Simulation summary

With a mean-field microkinetic model on RPBE//rev-vdW-DF2 (worse than guessing on published processes), we obtain for a thermal ALD recipe for Ru on Ru(0001) (pulse order: CpRu(CO)2C2H5, O2, NH3) (doses: 10 Pa for 2 s then 100 Pa for 10 s then 100 Pa for 10 s, with 5 s purges) (remark: this model missed its lab check; the model has no sink for the precursor's carbon, so any that stays limits growth) a lowest temperature of the ALD window (scanned from 50 to 400 °C) of 275 °C.